Simulation summary

diamond cubic Si (Fd-3m), Ge on Si's site next to interstitial Si, charge +1, spin 1/2, about Cs symmetry, nucleus: Si with 3 Si at 2.37 to 2.39 Å and 1 Ge at 2.42 Å, 2.8 Å from the atom with the most spin / PBEsol on HSE06 geometries (remark: this charge is never the stable one) / spin-up minus spin-down electron count in the atom's Voronoi cell: 0.013 electrons